r²SCAN run on skutterudite Sn3Ir2Se3 finished: isochoric specific heat at 298 K = 0.194 J/(g K)
r2SCAN+rVV10 run on Zn2TeSe [R3m, No. 160] finished: isochoric specific heat at 298 K = 0.283 J/(g K)
r2SCAN+rVV10 run on HgZnTe2 [P-4m2, No. 115] finished: isochoric specific heat at 298 K = 0.186 J/(g K)
r²SCAN run on CaBiO3 [R3, No. 146] finished: isochoric specific heat at 298 K = 0.354 J/(g K)
r2SCAN+rVV10 run on KSmS2 [R-3m, No. 166] finished: isochoric specific heat at 298 K = 0.370 J/(g K)
r2SCAN+U run on Sr3ZnNiO6 [R-3c] finished: isochoric specific heat at 298 K = 0.464 J/(g K)
r2SCAN+rVV10 run on GaBr2 [Pnna, No. 52] finished: isochoric specific heat at 298 K = 0.315 J/(g K)
r²SCAN run on Ca5N2Se2 [C2/m] finished: isochoric specific heat at 298 K = 0.525 J/(g K)
r2SCAN+rVV10 run on C7H6FNO4 [C2/c] finished: isochoric specific heat at 298 K = 1.01 J/(g K)
r²SCAN run on Na8Cu5O10 [Cm] finished: isochoric specific heat at 298 K = 0.716 J/(g K)
r²SCAN run on perovskite HoScO3 finished: isochoric specific heat at 298 K = 0.380 J/(g K)
r²SCAN run on Ba2PN3 [P-1, No. 2] finished: isochoric specific heat at 298 K = 0.322 J/(g K)
r2SCAN+rVV10 run on Rb2AgHg2Cl8 [C2/m, No. 12] finished: isochoric specific heat at 298 K = 0.322 J/(g K)
r²SCAN run on ZnScInS4 [Imma, No. 74] finished: isochoric specific heat at 298 K = 0.450 J/(g K)
r²SCAN run on Mg3HgO4 [Cmmm] finished: isochoric specific heat at 298 K = 0.484 J/(g K)
r2SCAN+U run on CaNiGe2O6 [C2/c] finished: isochoric specific heat at 298 K = 0.544 J/(g K)
r²SCAN run on Zn3BeS4 [P-43m, No. 215] finished: isochoric specific heat at 298 K = 0.517 J/(g K)
r2SCAN+U run on CaFeTi(PO4)3 [R3c, No. 161] finished: isochoric specific heat at 298 K = 0.688 J/(g K)
r2SCAN+U run on Ti2V4O9 [P-3c1, No. 165] finished: isochoric specific heat at 298 K = 0.632 J/(g K)
r2SCAN+rVV10 run on Cs3SbS4 [Pnma, No. 62] finished: isochoric specific heat at 298 K = 0.290 J/(g K)
r2SCAN+rVV10 run on SrSnTe2 [R-3m, No. 166] finished: isochoric specific heat at 298 K = 0.213 J/(g K)
r2SCAN+U run on Rb2CoF4 [I4/mmm, No. 139] finished: isochoric specific heat at 298 K = 0.522 J/(g K)
r²SCAN run on SrAl12O19 [P63mc, No. 186] finished: isochoric specific heat at 298 K = 0.720 J/(g K)
r2SCAN+rVV10 run on Ca3SnSe4 [P4/mmm, No. 123] finished: isochoric specific heat at 298 K = 0.346 J/(g K)